Computed values

Formula; Case; Method; Remark; Result
isolated neutral Ga–Rh atom pair; lowest electronic state found, positive when Rh carries the partial positive charge; scalar-relativistic r2SCAN; -; "dipole moment (0.7 Å apart) -1.05 D; dipole moment (0.8 Å apart) -1.17 D; dipole moment (0.9 Å apart) -1.41 D; dipole moment (1 Å apart) -1.39 D; dipole moment (1.1 Å apart) -0.62 D; dipole moment (1.2 Å apart) 0.69 D"
gaseous [InMe2(OtBu)]2; -; PBE0-D3(BJ); -; "dipole moment 0.15 D; HOMO energy -6.66 eV; calculated HOMO-LUMO gap 6.21 eV; zero-point energy 1034.9 kJ/mol; standard entropy at 298 K 732 J/(mol K); harmonic wavenumber of the strongest infrared band 978 cm-1"
gaseous Mo(CO)5(CNMe); name: pentacarbonyl(methyl isocyanide)molybdenum; ωB97M-V without VV10//ωB97X-D3(BJ); -; dipole moment 6.33 D
an isolated pair of neutral Li and Ga atoms; lowest electronic state found, positive if the Ga end is positive; scalar-relativistic r2SCAN; -; "dipole moment (1.3 Å apart) -2.12 D; dipole moment (1.4 Å apart) -2.15 D; dipole moment (1.5 Å apart) -2.23 D; dipole moment (1.6 Å apart) -2.37 D; dipole moment (1.8 Å apart) -2.76 D; dipole moment (2 Å apart) -3.63 D"
gaseous Cu(SiHCl2); -; ωB97X-D3(BJ); -; dipole moment 5.07 D
gaseous SeF3; name: selenium trifluoride; ωB97M-V without VV10//ωB97X-D3(BJ); -; dipole moment 1.63 D
gaseous YCp2; name: bis(cyclopentadienyl)yttrium; ωB97M-V without VV10//ωB97X-D3(BJ); -; dipole moment 0.13 D
gaseous P(OMe)3; -; PBE0-D3(BJ); -; "dipole moment 1.55 D; HOMO energy -6.97 eV; calculated HOMO-LUMO gap 6.83 eV; zero-point energy 338.4 kJ/mol; standard entropy at 298 K 412 J/(mol K); harmonic wavenumber of the strongest infrared band 1081 cm-1"
gaseous Ir(acac)2; name: bis(acetylacetonato)iridium; ωB97M-V without VV10//ωB97X-D3(BJ); -; dipole moment 0.00 D
gaseous Al(SiH3); name: (silyl)aluminium; ωB97M-V without VV10//ωB97X-D3(BJ); -; dipole moment 1.47 D
isolated neutral O–Ni atom pair; lowest electronic state found, positive when Ni carries the partial positive charge; scalar-relativistic r2SCAN; -; "dipole moment (0.4 Å apart) -0.79 D; dipole moment (0.45 Å apart) -1.84 D; dipole moment (0.5 Å apart) -2.33 D; dipole moment (0.6 Å apart) -2.93 D; dipole moment (0.7 Å apart) -1.04 D; dipole moment (0.8 Å apart) -1.05 D"
gaseous V(NEtMe)4; -; PBE0-D3(BJ); -; "dipole moment 0.12 D; HOMO energy -5.67 eV; calculated HOMO-LUMO gap 4.99 eV; zero-point energy 1158.8 kJ/mol; standard entropy at 298 K 706 J/(mol K); harmonic wavenumber of the strongest infrared band 1020 cm-1"
gaseous B(OH)2; name: dihydroxoboron; ωB97M-V without VV10//ωB97X-D3(BJ); -; dipole moment 1.58 D
gaseous [W(NH2)5]2; -; PBE0-D3(BJ); a ground state's spin is unsure; "dipole moment 0.04 D; HOMO energy -5.15 eV; calculated HOMO-LUMO gap 4.01 eV; zero-point energy 684.1 kJ/mol; standard entropy at 298 K 619 J/(mol K); harmonic wavenumber of the strongest infrared band 469 cm-1"
gaseous SiHCl2CH3; -; ωB97X-D3(BJ); -; dipole moment 2.09 D
isolated neutral As–Rb atom pair; lowest electronic state found, positive when Rb carries the partial positive charge; scalar-relativistic r2SCAN; -; "dipole moment (0.3 Å apart) 1.80 D; dipole moment (0.35 Å apart) 1.20 D; dipole moment (0.4 Å apart) -3.31 D; dipole moment (0.45 Å apart) 1.71 D; dipole moment (0.5 Å apart) 1.47 D; dipole moment (0.6 Å apart) 2.21 D"
gaseous Mg(OH)(OMe); name: hydroxo(methoxo)magnesium; ωB97M-V without VV10//ωB97X-D3(BJ); -; dipole moment 0.53 D
gaseous AlCl2(StBu); -; PBE0-D3(BJ); -; "dipole moment 2.94 D; HOMO energy -7.50 eV; calculated HOMO-LUMO gap 6.48 eV; zero-point energy 334.7 kJ/mol; standard entropy at 298 K 438 J/(mol K); harmonic wavenumber of the strongest infrared band 595 cm-1"
an isolated pair of neutral In and Sn atoms; lowest electronic state found, positive if the Sn end is positive; scalar-relativistic r2SCAN; -; "dipole moment (0.35 Å apart) -0.12 D; dipole moment (0.4 Å apart) -0.18 D; dipole moment (0.45 Å apart) -0.28 D; dipole moment (0.5 Å apart) -0.36 D; dipole moment (0.6 Å apart) 0.17 D; dipole moment (0.7 Å apart) 0.25 D"
gaseous Ir(acac)(cod); acac: acetylacetonate, cod: 1,5-cyclooctadiene; PBE0-D3(BJ); -; "dipole moment 1.96 D; HOMO energy -5.60 eV; calculated HOMO-LUMO gap 4.29 eV; zero-point energy 780.5 kJ/mol; standard entropy at 298 K 527 J/(mol K)"
gaseous PhPO3H2; name: phenylphosphonic acid; ωB97M-V without VV10//ωB97X-D3(BJ); -; "dipole moment 2.31 D; mean static electronic polarizability 15.1 Å³"
gaseous In(SH)3; name: tris(sulfanyl)indium; ωB97M-V without VV10//ωB97X-D3(BJ); -; dipole moment 0.03 D
isolated neutral Ar–Ag atom pair; lowest electronic state found, positive when Ag carries the partial positive charge; scalar-relativistic r2SCAN; -; "dipole moment (1.2 Å apart) -1.03 D; dipole moment (1.3 Å apart) -1.46 D; dipole moment (1.4 Å apart) -1.86 D; dipole moment (1.5 Å apart) -2.22 D; dipole moment (1.6 Å apart) -2.50 D; dipole moment (1.8 Å apart) -2.80 D"
gaseous Co(tBu-dad)2; from the crystal with space group P212121, 4 formula units per primitive cell; rev-vdW-DF2; -; "dipole moment 0.01 D; mean Co-N bond length 1.891 Å"